{"compound": "monoclinic CoMn2SiO4", "space_group": "Cm, monoclinic", "method": "r²SCAN+U and HSE06", "elastic constant (C46) [GPa]": -11.8}
{"compound": "tetragonal Cu4TiSe4", "space_group": "I-42m, tetragonal", "method": "DFT-r2SCAN", "elastic constant (C11) [GPa]": 106, "elastic constant (C12) [GPa]": 47.6, "elastic constant (C13) [GPa]": 53.6, "elastic constant (C33) [GPa]": 103, "elastic constant (C44) [GPa]": 34.7, "elastic constant (C66) [GPa]": 42.1}
{"compound": "cubic Mg3ZnS4", "space_group": "P-43m, cubic", "method": "DFT-r2SCAN", "elastic constant (C11) [GPa]": 81.9, "elastic constant (C12) [GPa]": 55.3, "elastic constant (C44) [GPa]": 34.5}
{"compound": "monoclinic YInGeS4", "space_group": "P21, monoclinic", "method": "r²SCAN+rVV10 and r²SCAN", "elastic constant (C46) [GPa]": 1.2}
{"compound": "AgB4O6F", "space_group": "C2", "method": "DFT-r2SCAN", "elastic constant (C44) [GPa]": 3.7, "elastic constant (C55) [GPa]": 4.6, "elastic constant (C66) [GPa]": 55.9, "elastic constant (C15) [GPa]": 9.6, "elastic constant (C25) [GPa]": 8.1, "elastic constant (C35) [GPa]": 1.4}
{"compound": "monoclinic Ag2CdSiTe2Se2", "space_group": "C2, monoclinic", "method": "r²SCAN+rVV10 and r²SCAN", "elastic constant (C44) [GPa]": 19.3, "elastic constant (C55) [GPa]": 12.7, "elastic constant (C66) [GPa]": 18.6, "elastic constant (C15) [GPa]": -1.9, "elastic constant (C25) [GPa]": 1.6, "elastic constant (C35) [GPa]": 6.8}
{"compound": "orthorhombic arsenic anhydride", "method": "DFT-r2SCAN", "elastic constant (C44) [GPa]": 74.6, "elastic constant (C55) [GPa]": 71.0, "elastic constant (C66) [GPa]": 73.6}
{"compound": "monoclinic BiSiF7", "space_group": "P21, monoclinic", "method": "DFT-r2SCAN", "elastic constant (C11) [GPa]": 69.6, "elastic constant (C12) [GPa]": 35.9, "elastic constant (C13) [GPa]": 42.5, "elastic constant (C22) [GPa]": 59.8, "elastic constant (C23) [GPa]": 19.6, "elastic constant (C33) [GPa]": 141}
{"compound": "monoclinic MgCdSe2", "space_group": "Cm, monoclinic", "method": "r²SCAN+rVV10 and r²SCAN", "elastic constant (C11) [GPa]": 82.2, "elastic constant (C12) [GPa]": 35.1, "elastic constant (C13) [GPa]": 39.6, "elastic constant (C22) [GPa]": 78.9, "elastic constant (C23) [GPa]": 44.0, "elastic constant (C33) [GPa]": 72.0}
{"compound": "monoclinic HgZn2Te3", "space_group": "Cc, monoclinic", "method": "r²SCAN+rVV10 and r²SCAN", "elastic constant (C46) [GPa]": -7.3}
{"compound": "defect chalcopyrite HgIn2Te4", "space_group": "I-4, tetragonal", "method": "r²SCAN+rVV10 and r²SCAN", "elastic constant (C11) [GPa]": 40.4, "elastic constant (C12) [GPa]": 22.1, "elastic constant (C13) [GPa]": 23.8, "elastic constant (C33) [GPa]": 41.6, "elastic constant (C44) [GPa]": 21.1, "elastic constant (C66) [GPa]": 20.7}
{"compound": "monoclinic MgMn2Ge4O12", "space_group": "C2, monoclinic", "method": "r²SCAN+U and HSE06", "elastic constant (C44) [GPa]": 52.5, "elastic constant (C55) [GPa]": 56.8, "elastic constant (C66) [GPa]": 59.2, "elastic constant (C15) [GPa]": 15.2, "elastic constant (C25) [GPa]": 2.3, "elastic constant (C35) [GPa]": -4.2}
{"compound": "tetragonal Zr3GeO8", "space_group": "I-42m, tetragonal", "method": "DFT-r2SCAN", "elastic constant (C11) [GPa]": 395, "elastic constant (C12) [GPa]": 196, "elastic constant (C13) [GPa]": 119, "elastic constant (C33) [GPa]": 341, "elastic constant (C44) [GPa]": 28.3, "elastic constant (C66) [GPa]": 99.7}
{"compound": "CoGaCr4S8", "space_group": "F-43m", "method": "r²SCAN and PBEsol+U", "elastic constant (C11) [GPa]": 145, "elastic constant (C12) [GPa]": 70.4, "elastic constant (C44) [GPa]": 51.8}
{"compound": "tetragonal Cu2HgSiS4", "space_group": "I-42m, tetragonal", "method": "DFT-r2SCAN", "elastic constant (C11) [GPa]": 109, "elastic constant (C12) [GPa]": 71.3, "elastic constant (C13) [GPa]": 67.2, "elastic constant (C33) [GPa]": 101, "elastic constant (C44) [GPa]": 39.4, "elastic constant (C66) [GPa]": 46.4}
{"compound": "monoclinic Sr8V6O19", "space_group": "C2, monoclinic", "method": "r²SCAN+U and HSE06", "elastic constant (C44) [GPa]": 71.1, "elastic constant (C55) [GPa]": 80.4, "elastic constant (C66) [GPa]": 70.5, "elastic constant (C15) [GPa]": 1.0, "elastic constant (C25) [GPa]": 3.5, "elastic constant (C35) [GPa]": 1.1}
{"compound": "monoclinic Ag2MgSiSe3S", "space_group": "Cm, monoclinic", "method": "DFT-r2SCAN", "elastic constant (C11) [GPa]": 81.7, "elastic constant (C12) [GPa]": 37.8, "elastic constant (C13) [GPa]": 47.7, "elastic constant (C22) [GPa]": 80.5, "elastic constant (C23) [GPa]": 48.3, "elastic constant (C33) [GPa]": 72.3}
{"compound": "hexagonal Sr3C3Te", "space_group": "P-6m2, hexagonal", "method": "DFT-r2SCAN", "elastic constant (C11) [GPa]": 82.0, "elastic constant (C12) [GPa]": 52.3, "elastic constant (C13) [GPa]": 18.4, "elastic constant (C33) [GPa]": 95.2, "elastic constant (C44) [GPa]": 26.0}
{"compound": "monoclinic AgInTeSe", "space_group": "Cc, monoclinic", "method": "r²SCAN+rVV10 and r²SCAN", "elastic constant (C46) [GPa]": -0.8}
{"compound": "tetragonal BaSrMg2F8", "space_group": "I-4, tetragonal", "method": "DFT-r2SCAN", "elastic constant (C11) [GPa]": 91.0, "elastic constant (C12) [GPa]": 58.3, "elastic constant (C13) [GPa]": 42.7, "elastic constant (C33) [GPa]": 82.2, "elastic constant (C44) [GPa]": 19.2, "elastic constant (C66) [GPa]": 22.9}
{"compound": "monoclinic Ag2Al2SeS3", "space_group": "C2, monoclinic", "method": "DFT-r2SCAN", "elastic constant (C11) [GPa]": 91.4, "elastic constant (C12) [GPa]": 57.4, "elastic constant (C13) [GPa]": 50.9, "elastic constant (C22) [GPa]": 85.3, "elastic constant (C23) [GPa]": 58.0, "elastic constant (C33) [GPa]": 94.5}
{"compound": "monoclinic Ba2Ti6O11N2", "space_group": "Cm, monoclinic", "method": "DFT-r2SCAN", "elastic constant (C44) [GPa]": 87.4, "elastic constant (C55) [GPa]": 52.4, "elastic constant (C66) [GPa]": 84.4, "elastic constant (C15) [GPa]": 5.8, "elastic constant (C25) [GPa]": 2.7, "elastic constant (C35) [GPa]": 13.0}
{"compound": "wülfingite (zinc dihydroxide)", "method": "DFT-r2SCAN", "elastic constant (C11) [GPa]": 58.0, "elastic constant (C12) [GPa]": 30.4, "elastic constant (C13) [GPa]": 34.0, "elastic constant (C22) [GPa]": 77.8, "elastic constant (C23) [GPa]": 42.1, "elastic constant (C33) [GPa]": 53.8}
{"compound": "orthorhombic Ca3GeS4", "space_group": "Pmm2, orthorhombic", "method": "DFT-r2SCAN", "elastic constant (C11) [GPa]": 115, "elastic constant (C12) [GPa]": 22.2, "elastic constant (C13) [GPa]": 44.8, "elastic constant (C22) [GPa]": 133, "elastic constant (C23) [GPa]": 19.7, "elastic constant (C33) [GPa]": 104}
{"compound": "wurtzite gallium monophosphide", "space_group": "P63mc, hexagonal", "method": "DFT-r2SCAN", "elastic constant (C11) [GPa]": 171, "elastic constant (C12) [GPa]": 53.9, "elastic constant (C13) [GPa]": 34.6, "elastic constant (C33) [GPa]": 200, "elastic constant (C44) [GPa]": 46.8}
{"compound": "TeF4", "space_group": "P212121", "method": "r²SCAN+rVV10 and r²SCAN", "elastic constant (C44) [GPa]": 16.8, "elastic constant (C55) [GPa]": 10.5, "elastic constant (C66) [GPa]": 18.3}
{"compound": "tetragonal aluminium thiophosphate", "space_group": "P-42c, tetragonal", "method": "r²SCAN+rVV10 and r²SCAN", "elastic constant (C11) [GPa]": 74.2, "elastic constant (C12) [GPa]": 1.7, "elastic constant (C13) [GPa]": 11.3, "elastic constant (C33) [GPa]": 16.8, "elastic constant (C44) [GPa]": 11.4, "elastic constant (C66) [GPa]": 2.9}
{"compound": "FeTiO3", "space_group": "Cc", "method": "r²SCAN+U and HSE06", "elastic constant (C44) [GPa]": 61.7, "elastic constant (C55) [GPa]": 63.4, "elastic constant (C66) [GPa]": 80.3, "elastic constant (C15) [GPa]": -26.1, "elastic constant (C25) [GPa]": 8.7, "elastic constant (C35) [GPa]": -6.8}
{"compound": "tetragonal zinc indium selenide", "space_group": "P-42m, tetragonal", "method": "r²SCAN+rVV10 and r²SCAN", "elastic constant (C11) [GPa]": 59.7, "elastic constant (C12) [GPa]": 34.4, "elastic constant (C13) [GPa]": 34.6, "elastic constant (C33) [GPa]": 58.2, "elastic constant (C44) [GPa]": 31.3, "elastic constant (C66) [GPa]": 31.4}
{"compound": "monoclinic sodium zinc orthosilicate", "space_group": "Pc, monoclinic", "method": "DFT-r2SCAN", "elastic constant (C11) [GPa]": 131, "elastic constant (C12) [GPa]": 39.7, "elastic constant (C13) [GPa]": 70.7, "elastic constant (C22) [GPa]": 125, "elastic constant (C23) [GPa]": 84.7, "elastic constant (C33) [GPa]": 132}
{"compound": "Al2CO", "space_group": "P-4m2", "method": "DFT-r2SCAN", "elastic constant (C11) [GPa]": 351, "elastic constant (C12) [GPa]": 71.9, "elastic constant (C13) [GPa]": 126, "elastic constant (C33) [GPa]": 179, "elastic constant (C44) [GPa]": 146, "elastic constant (C66) [GPa]": 97.2}
{"compound": "monoclinic Bi10Mo3O24", "space_group": "C2, monoclinic", "method": "DFT-r2SCAN", "elastic constant (C44) [GPa]": 35.1, "elastic constant (C55) [GPa]": 30.2, "elastic constant (C66) [GPa]": 29.1, "elastic constant (C15) [GPa]": 10.2, "elastic constant (C25) [GPa]": -3.4, "elastic constant (C35) [GPa]": 1.6}